Within PBE0-D3(BJ), the gas-phase reaction YBr3 → YBr2 + Br is found to have an Y-Br bond distance to the departing ligand in the reactant complex of 2.580 angstrom, a total Mayer-Wiberg bond order to the leaving ligand of 0.99, an inverse compliance constant of the breaking bond of 168 N/m, an atoms-in-molecules (AIM) charge on the leaving ligand in the reactant of -0.69 e and a bond snapping energy (electronic, unrelaxed fragments) of 462 kJ mol⁻¹.